{"formula": "Gd-doped polar orthorhombic ZrO2 (Pca2₁) with Gd on 6.25% of cation sites and charge-compensating vacancies on 1.56% of O sites", "case": "(111)-oriented film at -2% epitaxial strain, biaxial, one Zr30Gd2O63 special quasirandom structure, uniform switching through the t-phase", "xc": "HSE06 on r2SCAN+rVV10 geometries", "remark": "not checked against measurements; the polar phase is strongly distorted", "ΔE_sw (switching barrier) [meV per formula unit]": 29.2}
{"formula": "hydroxylated α-Al2O3(0001) with a bridging OH density of 15.3 nm⁻²", "case": "cell's unreacted O-H bonds (16, held in place) around the step O-H* + Hf(OMe)4 → O-Hf(OMe)3* + MeOH, 1.4 nm² surface cell", "xc": "PBEsol Born charges", "remark": "not checked against measurements; rough, from few k-points", "total stretching-mode intensity I_IR before the reaction step (surface-normal field) [km/mol]": 101}